Computed values

When the (0001) surface plane of ZnRhF6 (space group R-3, no. 148) (outermost layer a half layer of Zn, subsurface 3 F, from the bulk band edges) is calculated with DFT-r2SCAN, the EA is 8.25 eV.